Computed values

We ran B2GP-PLYP-D3(BJ)//ωB97X-D3(BJ) on electron-impact ion-pair formation from gas-phase CuCl(N2) giving Cu(N2)⁺ and Cl⁻ (remark: not checked against measurements) and found that its thermodynamic threshold (T = 0 K) is 8.06 eV.
When H-atom loss on electron ionization of gaseous SnH3Br (products: SnH2Br⁺ + H + 2 e⁻) is calculated with ωB97M-V//ωB97X-D3(BJ) (remark: not checked against measurements), the thermodynamic threshold (T = 0 K) is 10.83 eV.
We ran ωB97M-V//ωB97X-D3(BJ) on the gas-phase dissociative ionization e⁻ + [Al(NMe2)3]2 → Al(NMe2)3⁺ + Al(NMe2)3 + 2 e⁻ (remark: not checked against measurements) and found that its thermodynamic threshold (T = 0 K) is 9.61 eV.
When the gas-phase dissociative electron attachment e⁻ + TaCl3(NMe2) → TaCl2(NMe2) + Cl⁻ is calculated with B2GP-PLYP-D3(BJ)//ωB97X-D3(BJ) (remark: not checked against measurements; a ground state's spin is unsure), the thermodynamic threshold (T = 0 K) is 1.14 eV.
We ran r2SCAN-D4//ωB97X-D3(BJ) on the gas-phase dissociative electron attachment e⁻ + HfCp2(OMe)2 → HfCp2(OMe)⁻ + OCH3 (remark: not checked against measurements) and found that its thermodynamic threshold (T = 0 K) is 4.08 eV.
When the gas-phase dissociative ionization e⁻ + MoCl5(AsH3) → MoCl4(AsH3) + Cl⁺ + 2 e⁻ is calculated with r2SCAN-D4//ωB97X-D3(BJ) (remark: not checked against measurements), the thermodynamic threshold (T = 0 K) is 15.03 eV.
When the dissociative (e,2e) ionization of gas-phase TiF4(OH2) to H2O⁺ and neutral TiF4 is calculated with ωB97M-V//ωB97X-D3(BJ) (remark: not checked against measurements), the thermodynamic threshold (T = 0 K) is 12.96 eV.
When the process SnF2Br2(g) + e⁻ → SnFBr2(g) + F⁺(g) + 2e⁻ is calculated with r2SCAN-D4//ωB97X-D3(BJ) (remark: not checked against measurements), the thermodynamic threshold (T = 0 K) is 22.01 eV.
We ran r2SCAN-D4//ωB97X-D3(BJ) on the gas-phase dissociative ionization e⁻ + Ir(CO)(PF3) → Ir(CO)⁺ + PF3 + 2 e⁻ (remark: not checked against measurements) and found that its thermodynamic threshold (T = 0 K) is 10.68 eV.
When the gas-phase dissociative electron attachment e⁻ + SnMe3(NMe2) → SnMe2(NMe2)⁻ + CH3 is calculated with PBE0-D3(BJ)//ωB97X-D3(BJ) (remark: not checked against measurements), the thermodynamic threshold (T = 0 K) is 1.11 eV.
When the loss of Br⁻ from BBr2(SH) on gas-phase electron attachment to leave neutral BBr(SH) is calculated with ωB97M-V//ωB97X-D3(BJ) (remark: not checked against measurements), the thermodynamic threshold (T = 0 K) is 1.00 eV.
We ran B2GP-PLYP-D3(BJ)//ωB97X-D3(BJ) on the gas-phase dissociative electron attachment e⁻ + GaH2(OiPr) → GaH2 + OiPr⁻ (remark: not checked against measurements) and found that its thermodynamic threshold (T = 0 K) is 2.41 eV.
We ran CCSD(T)//ωB97X-D3(BJ) on the loss of Cl⁻ from ZrClI on gas-phase electron attachment to leave neutral ZrI (remark: not checked against measurements; a ground state's spin is unsure) and found that its thermodynamic threshold (T = 0 K) is 1.90 eV.
We ran PBE0-D3(BJ)//ωB97X-D3(BJ) on dissociative electron attachment to gas-phase Fe(C4H6)(CO) producing Fe(C4H6)⁻ and CO (ligand: butadiene) (remark: not checked against measurements; a ground state's spin is unsure) and found that its thermodynamic threshold (T = 0 K) is 1.17 eV.
We ran B2GP-PLYP-D3(BJ)//ωB97X-D3(BJ) on the gas-phase dissociative ionization e⁻ + AlMe(O2CH) → Al(O2CH) + CH3⁺ + 2 e⁻ (remark: not checked against measurements) and found that its thermodynamic threshold (T = 0 K) is 11.61 eV.
When the gas-phase dissociative electron attachment e⁻ + TeH(tBu) → Te(tBu)⁻ + H is calculated with r2SCAN-D4//ωB97X-D3(BJ) (remark: not checked against measurements), the thermodynamic threshold (T = 0 K) is 0.93 eV.
When the gas-phase ion-pair formation e⁻ + InMe2(CH2Ph) → InMe2⁺ + CH2Ph⁻ + e⁻ is calculated with r2SCAN-D4//ωB97X-D3(BJ) (remark: not checked against measurements), the thermodynamic threshold (T = 0 K) is 7.07 eV.
When the dissociative attachment of a free electron to InOBr (gas phase, products InBr⁻ and O) is calculated with PBE0-D3(BJ)//ωB97X-D3(BJ) (remark: not checked against measurements), the thermodynamic threshold (T = 0 K) is 1.52 eV.
We ran CCSD(T)//ωB97X-D3(BJ) on the electron-induced ionization and fragmentation of an isolated InOBr molecule into a weakly bound InO⁺ complex and atomic bromine (2 outgoing electrons) (remark: not checked against measurements; a large triples correction) and found that its thermodynamic threshold (T = 0 K) is 11.67 eV.
We ran B2GP-PLYP-D3(BJ)//ωB97X-D3(BJ) on the loss of H⁻ from CHBr2 on gas-phase electron attachment to leave neutral CBr2 (remark: not checked against measurements) and found that its thermodynamic threshold (T = 0 K) is 3.23 eV.
When the gas-phase dissociative ionization e⁻ + SiEt2Cl → SiEt2 + Cl⁺ + 2 e⁻ is calculated with CCSD(T)//ωB97X-D3(BJ) (remark: not checked against measurements), the thermodynamic threshold (T = 0 K) is 16.64 eV.
We ran r2SCAN-D4//ωB97X-D3(BJ) on the gas-phase dissociative ionization e⁻ + 1-C6H12 → CH3CH2CH2CHCHCH2⁺ + H + 2 e⁻ (parent molecule: 1-hexene) and found that its thermodynamic threshold (T = 0 K) is 10.63 eV.
We ran B2GP-PLYP-D3(BJ)//ωB97X-D3(BJ) on the gas-phase dissociative ionization e⁻ + Zn(OH)(hfac) → Zn(OH)⁺ + hfac + 2 e⁻ (hfac: hexafluoroacetylacetonato) (remark: not checked against measurements) and found that its thermodynamic threshold (T = 0 K) is 13.10 eV.
We ran r2SCAN-D4//ωB97X-D3(BJ) on the gas-phase ion-pair formation e⁻ + GeMeF2 → GeMeF⁺ + F⁻ + e⁻ (remark: not checked against measurements) and found that its thermodynamic threshold (T = 0 K) is 9.66 eV.
When electron-impact ion-pair formation from gas-phase MoO2S giving MoO2⁺ and S⁻ is calculated with r2SCAN-D4//ωB97X-D3(BJ) (remark: not checked against measurements), the thermodynamic threshold (T = 0 K) is 10.90 eV.
We ran PBE0-D3(BJ)//ωB97X-D3(BJ) on the gas-phase ion-pair formation e⁻ + InCpMe2 → InMe2⁺ + Cp⁻ + e⁻ (remark: not checked against measurements) and found that its thermodynamic threshold (T = 0 K) is 6.60 eV.
When electron-impact ion-pair formation from gas-phase GaCl2 giving GaCl⁺ and Cl⁻ is calculated with r2SCAN-D4//ωB97X-D3(BJ) (remark: not checked against measurements), the thermodynamic threshold (T = 0 K) is 8.50 eV.
When the gas-phase dissociative electron attachment e⁻ + SiI(NMe2)3 → SiI(NMe2)2 + NMe2⁻ is calculated with ωB97M-V//ωB97X-D3(BJ) (remark: not checked against measurements), the thermodynamic threshold (T = 0 K) is 3.70 eV.
When the loss of Cl⁻ from PHCl on gas-phase electron attachment to leave neutral PH is calculated with PBE0-D3(BJ)//ωB97X-D3(BJ) (remark: not checked against measurements), the thermodynamic threshold (T = 0 K) is -0.14 eV.
When the gas-phase dissociative ionization e⁻ + GeCl2(NMe2) → GeCl2 + NMe2⁺ + 2 e⁻ is calculated with B2GP-PLYP-D3(BJ)//ωB97X-D3(BJ) (remark: not checked against measurements; a ground state's spin is unsure; the ion is taken intact, though it has a lower isomer), the thermodynamic threshold (T = 0 K) is 10.12 eV.
We ran ωB97M-V//ωB97X-D3(BJ) on the process SiH2BrI(g) + e⁻ → SiH2I(g) + Br⁺(g) + 2e⁻ (remark: not checked against measurements) and found that its thermodynamic threshold (T = 0 K) is 15.55 eV.
We ran r2SCAN-D4//ωB97X-D3(BJ) on the gas-phase dissociative ionization e⁻ + CuCl(NCMe) → Cu(NCMe) + Cl⁺ + 2 e⁻ (NCMe: acetonitrile) (remark: not checked against measurements) and found that its thermodynamic threshold (T = 0 K) is 18.21 eV.